Relaxed structures from a DFT study of these cases, among others:
- the reaction Sn(OCH3)* + F* + CH3OH(g) → Sn(OCH3)2* + HF(g) at a top Sn atom (originally bonded to 6 F) on SnF4(001)
- the reaction Sn(OCH3)2* + 2 F* → Sn vacancy + SnF2(OCH3)2(g) at a top Sn atom (originally bonded to 6 F) on SnF4(001)
- the reaction Sn* + 4 F* → Sn vacancy + SnF4(g) at a top Sn atom (originally bonded to 6 F) on SnF4(001)
- the reaction Sn* + 4 F* + 2 CH3OH(g) → Sn vacancy + SnF2(OCH3)2(g) + 2 HF(g) at a top Sn atom (originally bonded to 6 F) on SnF4(001)
- the etch reaction SnF4(s) + 2 CH3OH(g) → SnF2(OCH3)2(g) + 2 HF(g) of bulk SnF4 (I4/mmm)
- the reaction Sn(OCH3)* + F* + Si(CH3)3(OCH3)(g) → Sn(OCH3)2* + SiF(CH3)3(g) at a top Sn atom (originally bonded to 6 F) on SnF4(001)
- the reaction Sn* + 4 F* + 2 Si(CH3)3(OCH3)(g) → Sn vacancy + SnF2(OCH3)2(g) + 2 SiF(CH3)3(g) at a top Sn atom (originally bonded to 6 F) on SnF4(001)
- a top Sn atom (originally bonded to 6 F) carrying 1 OCH3 (the surface has 1 F fewer) on SnF4(001)

They can include metastable forms and reference structures, such as a clean host or a free molecule. Learned potentials proposed many of the starting structures, and made any amorphous part.

A slab (2 C, 118 F, 6 H, 2 O and 30 Sn atoms), relaxed in r2SCAN+rVV10 with the first 40 atoms held:
158
Lattice="12.8433 0 0 0.0001 12.8432 0 0 0 30" pbc="T T F"
F 6.421 -0.001 6
F 2.568 1.284 6
F 11.558 2.568 6
F 7.705 3.852 6
F 3.853 5.136 6
F 0 6.421 6
F 8.99 7.705 6
F 5.137 8.99 6
F 1.284 10.274 6
F 10.274 11.558 6
Sn 6.421 -0.001 7.871
F 4.495 0.642 7.851
F 10.916 0.641 7.852
Sn 2.568 1.284 7.872
F 0.641 1.926 7.852
F 7.064 1.926 7.851
Sn 11.558 2.568 7.872
F 3.21 3.21 7.852
F 9.632 3.211 7.852
Sn 7.705 3.852 7.872
F 5.779 4.495 7.852
F 12.201 4.494 7.852
Sn 3.852 5.137 7.872
F 1.926 5.779 7.852
F 8.348 5.779 7.852
Sn -0.001 6.421 7.871
F 4.495 7.063 7.851
F 10.916 7.063 7.852
Sn 8.99 7.705 7.872
F 0.642 8.347 7.852
F 7.063 8.348 7.852
Sn 5.137 8.989 7.872
F 3.21 9.632 7.852
F 9.633 9.632 7.852
Sn 1.284 10.274 7.872
F 5.779 10.916 7.852
F 12.201 10.916 7.852
Sn 10.274 11.558 7.872
F 1.927 12.2 7.852
F 8.348 12.2 7.852
F 6.42 0 9.76
F 2.572 1.283 9.762
F 5.145 2.555 9.816
F 11.557 2.565 9.761
F 7.704 3.849 9.761
F 1.285 3.859 9.803
F 3.856 5.135 9.761
F 10.271 5.136 9.814
F 6.424 6.42 9.81
F 12.84 6.424 9.761
F 2.566 7.701 9.805
F 8.991 7.708 9.761
F 5.138 8.993 9.761
F 11.555 8.999 9.81
F 1.281 10.275 9.762
F 7.707 10.281 9.844
F 3.864 11.567 9.808
F 10.274 11.559 9.761
F 12.836 12.834 9.799
F 8.984 1.278 9.853
Sn 0.002 0.001 11.688
F 4.528 0.63 11.741
F 10.913 0.623 11.721
Sn 8.991 1.28 11.744
F 0.627 1.934 11.673
F 7.058 1.903 11.746
Sn 5.139 2.569 11.704
F 3.213 3.217 11.686
F 9.634 3.211 11.706
Sn 1.285 3.853 11.693
F 5.79 4.492 11.695
F 12.203 4.5 11.699
Sn 10.274 5.135 11.704
F 1.925 5.78 11.7
F 8.349 5.782 11.71
Sn 6.421 6.421 11.7
F 4.494 7.062 11.7
F 10.907 7.064 11.697
Sn 2.568 7.706 11.695
F 0.638 8.344 11.692
F 7.059 8.345 11.7
Sn 11.556 8.988 11.699
F 3.224 9.625 11.677
F 9.637 9.649 11.724
Sn 7.705 10.274 11.735
F 5.788 10.939 11.73
F 12.175 10.924 11.73
Sn 3.854 11.555 11.697
F 1.929 12.201 11.681
F 8.338 12.203 11.737
F 0.015 0.013 13.574
F 2.529 1.322 13.573
F 9.032 1.341 13.632
F 5.135 2.589 13.592
F 11.587 2.573 13.645
F 1.285 3.862 13.584
F 3.866 5.137 13.639
F 10.281 5.135 13.595
F 6.418 6.421 13.589
F 12.827 6.427 13.648
F 2.563 7.705 13.585
F 11.546 8.973 13.587
F 7.681 10.201 13.622
F 1.321 10.25 13.591
F 3.846 11.538 13.585
F 7.713 3.856 13.661
F 8.992 7.712 13.67
F 5.112 9.005 13.659
F 10.05 11.633 13.783
F 6.695 12.752 13.893
F 4.493 0.565 15.361
F 12.149 10.875 15.351
Sn 2.62 1.279 15.461
Sn 11.6 2.569 15.532
F 3.279 3.198 15.539
Sn 7.722 3.861 15.549
Sn 3.857 5.14 15.528
F 1.908 5.739 15.547
Sn 12.839 6.439 15.536
F 4.415 7.086 15.547
Sn 5.108 8.994 15.547
Sn 1.237 10.304 15.478
F 1.874 12.232 15.497
F 11.127 0.599 15.611
F 0.712 2.013 15.582
F 6.927 2.008 15.648
F 9.634 3.132 15.576
F 12.155 4.521 15.575
F 5.819 4.59 15.594
F 8.42 5.766 15.574
F 10.925 7.14 15.587
Sn 8.972 7.726 15.557
F 7.005 8.247 15.589
F 0.686 8.348 15.554
F 3.2 9.711 15.59
F 9.471 9.694 15.625
F 5.904 10.844 15.672
Sn 10.232 11.596 15.667
Sn 6.481 12.841 15.773
O 8.517 12.583 16.287
F 2.668 1.241 17.34
F 11.559 2.568 17.412
F 7.775 3.86 17.428
F 3.837 5.134 17.402
F 0.01 6.435 17.409
F 8.967 7.712 17.432
F 5.081 8.927 17.426
F 1.195 10.359 17.352
F 10.698 11.297 17.474
O 5.995 0.147 17.63
C 8.781 0.419 17.59
H 9.82 0.731 17.619
H 4.132 11.999 17.6
H 8.137 1.29 17.66
C 5.017 12.128 18.227
H 8.571 12.569 18.397
H 5.443 11.152 18.459
H 4.704 12.625 19.144

A slab (2 C, 118 F, 6 H, 2 O and 30 Sn atoms), relaxed in r2SCAN+rVV10 with the first 40 atoms held:
158
Lattice="12.8433 0 0 0.0001 12.8432 0 0 0 30" pbc="T T F"
F 6.421 -0.001 6
F 2.568 1.284 6
F 11.558 2.568 6
F 7.705 3.852 6
F 3.853 5.136 6
F 0 6.421 6
F 8.99 7.705 6
F 5.137 8.99 6
F 1.284 10.274 6
F 10.274 11.558 6
Sn 6.421 -0.001 7.871
F 4.495 0.642 7.851
F 10.916 0.641 7.852
Sn 2.568 1.284 7.872
F 0.641 1.926 7.852
F 7.064 1.926 7.851
Sn 11.558 2.568 7.872
F 3.21 3.21 7.852
F 9.632 3.211 7.852
Sn 7.705 3.852 7.872
F 5.779 4.495 7.852
F 12.201 4.494 7.852
Sn 3.852 5.137 7.872
F 1.926 5.779 7.852
F 8.348 5.779 7.852
Sn -0.001 6.421 7.871
F 4.495 7.063 7.851
F 10.916 7.063 7.852
Sn 8.99 7.705 7.872
F 0.642 8.347 7.852
F 7.063 8.348 7.852
Sn 5.137 8.989 7.872
F 3.21 9.632 7.852
F 9.633 9.632 7.852
Sn 1.284 10.274 7.872
F 5.779 10.916 7.852
F 12.201 10.916 7.852
Sn 10.274 11.558 7.872
F 1.927 12.2 7.852
F 8.348 12.2 7.852
F 6.421 0.001 9.76
F 2.571 1.282 9.761
F 8.984 1.274 9.841
F 5.144 2.56 9.807
F 11.558 2.562 9.762
F 7.705 3.848 9.762
F 1.282 3.859 9.804
F 3.854 5.14 9.762
F 10.278 5.131 9.808
F 0 6.425 9.761
F 6.413 6.421 9.799
F 2.574 7.707 9.802
F 8.988 7.706 9.761
F 5.136 8.991 9.761
F 11.556 8.998 9.811
F 1.283 10.275 9.762
F 3.861 11.559 9.818
F 10.273 11.56 9.761
F 12.833 12.836 9.804
F 7.704 10.28 9.858
Sn 0.001 0.001 11.693
F 4.528 0.631 11.726
F 10.909 0.62 11.726
Sn 8.988 1.277 11.731
F 0.64 1.929 11.685
F 7.052 1.891 11.738
Sn 5.135 2.568 11.696
F 3.208 3.204 11.678
F 9.642 3.203 11.701
Sn 1.285 3.854 11.694
F 5.787 4.489 11.684
F 12.203 4.498 11.699
Sn 10.274 5.132 11.698
F 1.923 5.784 11.694
F 8.354 5.786 11.687
Sn 6.422 6.418 11.688
F 4.501 7.087 11.726
F 10.908 7.062 11.696
Sn 2.565 7.709 11.691
F 7.045 8.345 11.706
F 0.639 8.356 11.689
Sn 11.554 8.988 11.7
F 3.234 9.626 11.703
F 9.636 9.644 11.718
F 5.787 10.941 11.733
F 12.172 10.925 11.732
Sn 3.853 11.558 11.708
F 1.928 12.207 11.684
F 8.331 12.199 11.748
Sn 7.702 10.27 11.75
F 0.014 0.012 13.579
F 2.581 1.335 13.635
F 8.992 1.315 13.62
F 5.14 2.567 13.583
F 11.594 2.556 13.642
F 1.281 3.863 13.584
F 7.736 3.861 13.61
F 3.852 5.094 13.596
F 10.281 5.131 13.589
F 6.439 6.41 13.575
F 12.823 6.44 13.645
F 2.548 7.721 13.578
F 11.54 8.978 13.589
F 7.729 10.168 13.635
F 1.312 10.278 13.617
F 3.82 11.588 13.594
F 8.989 7.694 13.682
F 5.193 9.225 13.776
F 10.051 11.629 13.802
F 6.6 12.546 13.93
F 4.445 7.126 15.333
F 12.137 10.859 15.401
F 4.515 0.482 15.468
Sn 2.659 1.299 15.522
F 6.934 1.946 15.507
Sn 11.624 2.57 15.529
Sn 7.721 3.813 15.498
F 5.836 4.579 15.539
Sn 3.888 5.191 15.483
F 1.92 5.741 15.529
Sn 0.012 6.451 15.533
Sn 1.25 10.329 15.505
F 1.838 12.275 15.54
F 11.155 0.588 15.619
F 0.74 2.04 15.601
F 9.644 3.107 15.551
F 3.327 3.225 15.586
F 12.156 4.531 15.564
F 8.449 5.721 15.595
F 10.934 7.152 15.6
Sn 8.968 7.697 15.568
F 0.714 8.358 15.555
F 3.229 9.816 15.611
F 6.984 8.144 15.652
Sn 5.131 9.048 15.657
F 9.44 9.689 15.657
Sn 10.233 11.592 15.683
Sn 6.491 12.773 15.807
O 6.164 10.748 16.299
O 8.536 12.646 16.292
F 2.689 1.268 17.395
F 11.563 2.581 17.408
F 7.734 3.762 17.378
F 3.911 5.27 17.355
F 0.025 6.435 17.405
F 8.963 7.704 17.447
F 1.171 10.353 17.377
C 8.825 0.563 17.54
H 9.873 0.84 17.549
F 4.79 8.591 17.459
F 10.618 11.304 17.511
F 6.063 0.389 17.598
H 8.206 1.452 17.555
H 6.945 9.425 17.742
C 6.725 10.483 17.651
H 7.65 11.04 17.746
H 6.005 10.791 18.402
H 8.604 12.781 18.4

A slab (2 C, 118 F, 6 H, 2 O and 30 Sn atoms), relaxed in r2SCAN+rVV10 with the first 40 atoms held:
158
Lattice="12.8433 0 0 0.0001 12.8432 0 0 0 30" pbc="T T F"
F 6.421 -0.001 6
F 2.568 1.284 6
F 11.558 2.568 6
F 7.705 3.852 6
F 3.853 5.136 6
F 0 6.421 6
F 8.99 7.705 6
F 5.137 8.99 6
F 1.284 10.274 6
F 10.274 11.558 6
Sn 6.421 -0.001 7.871
F 4.495 0.642 7.851
F 10.916 0.641 7.852
Sn 2.568 1.284 7.872
F 0.641 1.926 7.852
F 7.064 1.926 7.851
Sn 11.558 2.568 7.872
F 3.21 3.21 7.852
F 9.632 3.211 7.852
Sn 7.705 3.852 7.872
F 5.779 4.495 7.852
F 12.201 4.494 7.852
Sn 3.852 5.137 7.872
F 1.926 5.779 7.852
F 8.348 5.779 7.852
Sn -0.001 6.421 7.871
F 4.495 7.063 7.851
F 10.916 7.063 7.852
Sn 8.99 7.705 7.872
F 0.642 8.347 7.852
F 7.063 8.348 7.852
Sn 5.137 8.989 7.872
F 3.21 9.632 7.852
F 9.633 9.632 7.852
Sn 1.284 10.274 7.872
F 5.779 10.916 7.852
F 12.201 10.916 7.852
Sn 10.274 11.558 7.872
F 1.927 12.2 7.852
F 8.348 12.2 7.852
F -0.001 0.003 9.816
F 2.571 1.281 9.761
F 8.984 1.284 9.849
F 5.141 2.562 9.841
F 11.555 2.57 9.761
F 1.285 3.849 9.81
F 7.705 3.852 9.761
F 3.855 5.135 9.761
F 10.263 5.135 9.802
F 6.431 6.414 9.799
F 12.841 6.419 9.761
F 2.563 7.709 9.804
F 8.989 7.704 9.762
F 5.138 8.993 9.762
F 11.566 8.991 9.804
F 1.286 10.278 9.761
F 7.697 10.286 9.807
F 3.863 11.563 9.819
F 10.271 11.559 9.761
F 6.42 12.841 9.76
Sn 12.841 0.001 11.706
F 4.511 0.637 11.736
F 10.916 0.637 11.707
Sn 8.987 1.286 11.74
F 0.645 1.925 11.711
F 7.058 1.913 11.73
Sn 5.137 2.569 11.732
F 3.207 3.21 11.701
F 9.617 3.216 11.723
Sn 1.285 3.853 11.7
F 5.794 4.49 11.714
F 12.2 4.488 11.687
Sn 10.277 5.137 11.691
F 1.925 5.78 11.698
F 8.34 5.755 11.729
Sn 6.418 6.421 11.688
F 4.487 7.046 11.674
F 10.923 7.063 11.686
Sn 2.569 7.706 11.694
F 0.642 8.348 11.701
F 7.066 8.345 11.681
Sn 11.56 8.991 11.695
F 3.204 9.636 11.694
F 9.64 9.647 11.676
Sn 7.708 10.274 11.696
F 5.791 10.949 11.739
F 12.206 10.916 11.7
Sn 3.851 11.561 11.708
F 1.928 12.213 11.704
F 8.327 12.208 11.737
F 9.049 1.27 13.629
F 5.074 2.603 13.618
F 1.278 3.855 13.59
F 10.302 5.139 13.578
F 0.01 6.405 13.648
F 6.401 6.421 13.576
F 2.565 7.709 13.584
F 9.024 7.75 13.585
F 5.114 8.944 13.565
F 11.565 8.989 13.585
F 1.278 10.293 13.644
F 7.725 10.258 13.582
F 3.84 11.565 13.596
F 12.836 12.839 13.597
F 2.572 1.285 13.69
F 11.56 2.566 13.65
F 3.845 5.151 13.663
F 10.279 11.528 13.651
F 7.637 3.633 13.759
F 6.495 0.253 13.875
F 8.293 5.762 15.324
F 5.762 10.931 15.367
Sn 11.557 2.558 15.537
Sn 0.005 6.417 15.536
F 10.902 6.996 15.54
Sn 8.979 7.651 15.472
F 0.598 8.366 15.548
F 7.086 8.389 15.501
Sn 5.155 9.021 15.454
F 3.202 9.584 15.527
Sn 1.299 10.277 15.532
Sn 10.278 11.519 15.538
F 10.836 0.646 15.573
Sn 2.577 1.302 15.579
F 0.613 1.857 15.58
F 3.1 3.267 15.608
F 9.706 3.384 15.61
Sn 7.696 3.807 15.644
F 5.73 4.362 15.591
F 12.295 4.456 15.596
Sn 3.863 5.156 15.551
F 1.954 5.855 15.585
F 4.563 7.067 15.558
F 9.704 9.567 15.604
F 12.225 10.96 15.581
F 8.33 12.027 15.64
F 1.997 12.189 15.59
F 4.54 0.826 15.667
Sn 6.444 0.045 15.756
O 7.431 1.85 16.267
F 8.926 7.593 17.346
F 5.169 9.06 17.333
F 11.514 2.519 17.416
F 7.73 4.371 17.449
F 3.876 5.176 17.426
F 12.825 6.441 17.409
F 1.303 10.256 17.406
F 10.287 11.566 17.422
F 2.518 1.301 17.453
H 8.556 0.651 17.575
C 8.123 1.647 17.568
O 6.102 12.481 17.607
H 8.92 2.375 17.666
H 7.106 10.625 17.703
C 6.839 11.484 18.322
H 7.403 1.765 18.372
H 7.749 11.905 18.756
H 6.184 11.132 19.118

A slab (2 C, 118 F, 6 H, 2 O and 30 Sn atoms), relaxed in r2SCAN+rVV10 with the first 40 atoms held:
158
Lattice="12.8433 0 0 0.0001 12.8432 0 0 0 30" pbc="T T F"
F 6.421 -0.001 6
F 2.568 1.284 6
F 11.558 2.568 6
F 7.705 3.852 6
F 3.853 5.136 6
F 0 6.421 6
F 8.99 7.705 6
F 5.137 8.99 6
F 1.284 10.274 6
F 10.274 11.558 6
Sn 6.421 -0.001 7.871
F 4.495 0.642 7.851
F 10.916 0.641 7.852
Sn 2.568 1.284 7.872
F 0.641 1.926 7.852
F 7.064 1.926 7.851
Sn 11.558 2.568 7.872
F 3.21 3.21 7.852
F 9.632 3.211 7.852
Sn 7.705 3.852 7.872
F 5.779 4.495 7.852
F 12.201 4.494 7.852
Sn 3.852 5.137 7.872
F 1.926 5.779 7.852
F 8.348 5.779 7.852
Sn -0.001 6.421 7.871
F 4.495 7.063 7.851
F 10.916 7.063 7.852
Sn 8.99 7.705 7.872
F 0.642 8.347 7.852
F 7.063 8.348 7.852
Sn 5.137 8.989 7.872
F 3.21 9.632 7.852
F 9.633 9.632 7.852
Sn 1.284 10.274 7.872
F 5.779 10.916 7.852
F 12.201 10.916 7.852
Sn 10.274 11.558 7.872
F 1.927 12.2 7.852
F 8.348 12.2 7.852
F 6.421 0.001 9.76
F 2.571 1.282 9.761
F 8.984 1.275 9.844
F 5.144 2.558 9.809
F 11.558 2.563 9.761
F 7.705 3.847 9.762
F 1.283 3.859 9.804
F 3.855 5.14 9.762
F 10.277 5.128 9.805
F -0.001 6.425 9.761
F 6.413 6.421 9.799
F 2.574 7.705 9.801
F 8.989 7.706 9.761
F 5.136 8.991 9.761
F 11.557 9.001 9.808
F 1.284 10.275 9.762
F 3.862 11.561 9.816
F 10.272 11.56 9.761
F 12.831 12.835 9.807
F 7.703 10.28 9.856
Sn 0.001 0.002 11.695
F 4.527 0.632 11.729
F 10.908 0.619 11.727
Sn 8.989 1.277 11.735
F 0.639 1.93 11.681
F 7.052 1.889 11.74
Sn 5.136 2.568 11.698
F 3.209 3.204 11.679
F 9.643 3.203 11.706
Sn 1.286 3.853 11.694
F 5.786 4.49 11.683
F 12.203 4.495 11.699
Sn 10.275 5.133 11.695
F 1.925 5.783 11.694
F 8.353 5.783 11.684
Sn 6.422 6.417 11.688
F 4.501 7.086 11.726
F 10.908 7.063 11.688
Sn 2.566 7.709 11.69
F 7.043 8.345 11.703
F 0.64 8.357 11.686
Sn 11.554 8.988 11.698
F 3.238 9.625 11.698
F 9.636 9.646 11.715
Sn 7.702 10.269 11.748
F 5.787 10.942 11.732
F 12.173 10.925 11.736
Sn 3.853 11.557 11.705
F 1.927 12.208 11.683
F 8.331 12.2 11.748
F 0.012 0.016 13.582
F 2.567 1.344 13.63
F 8.992 1.32 13.624
F 5.144 2.567 13.586
F 1.281 3.863 13.584
F 7.721 3.861 13.609
F 3.856 5.089 13.596
F 10.283 5.135 13.585
F 6.439 6.41 13.575
F 12.825 6.444 13.638
F 2.55 7.721 13.576
F 11.537 8.976 13.586
F 7.731 10.161 13.632
F 1.322 10.274 13.609
F 3.817 11.585 13.591
F 11.607 2.535 13.651
F 8.985 7.688 13.675
F 5.196 9.234 13.785
F 10.042 11.645 13.807
F 6.618 12.534 13.937
F 4.453 7.124 15.325
F 4.521 0.495 15.42
F 12.145 10.88 15.364
Sn 2.664 1.298 15.517
F 6.973 1.93 15.519
Sn 11.629 2.569 15.537
F 9.661 3.154 15.513
Sn 7.72 3.814 15.497
F 12.178 4.526 15.549
Sn 3.887 5.192 15.484
F 1.924 5.752 15.523
Sn 0.012 6.452 15.525
Sn 1.249 10.33 15.496
F 1.85 12.273 15.532
F 0.739 2.023 15.625
F 3.316 3.229 15.586
F 5.831 4.563 15.551
F 8.43 5.728 15.591
F 10.93 7.141 15.591
Sn 8.968 7.695 15.561
F 0.705 8.362 15.55
F 9.44 9.683 15.636
F 3.226 9.809 15.62
F 11.117 0.597 15.669
F 6.988 8.159 15.658
Sn 5.13 9.047 15.664
Sn 10.233 11.581 15.687
Sn 6.485 12.77 15.81
O 6.139 10.758 16.324
O 8.519 12.587 16.336
H 9.123 1.592 17.157
F 2.718 1.253 17.389
F 11.542 2.617 17.413
F 7.764 3.759 17.375
F 3.907 5.277 17.355
F 0.024 6.435 17.398
F 8.972 7.708 17.441
F 1.16 10.361 17.368
C 8.849 0.605 17.509
F 4.793 8.568 17.46
F 10.671 11.218 17.492
F 5.976 0.409 17.578
C 6.64 10.513 17.705
H 7.004 9.491 17.766
H 7.464 11.192 17.893
H 9.671 0.149 18.048
H 7.972 0.67 18.142
H 5.833 10.68 18.409

A molecule (2 C, 2 F, 6 H, 2 O and 1 Sn atoms), relaxed in r2SCAN+rVV10:
13
pbc="F F F"
Sn -0.037 -0.019 0.204
F -0.703 -1.496 1.216
F 0.263 1.325 1.529
O -1.332 0.634 -1.07
C -2.484 1.33 -0.581
H -3.013 1.705 -1.457
H -2.211 2.177 0.054
H -3.15 0.663 -0.027
O 1.599 -0.549 -0.675
C 2.567 -1.296 0.071
H 3.007 -0.695 0.872
H 2.141 -2.208 0.496
H 3.354 -1.57 -0.632
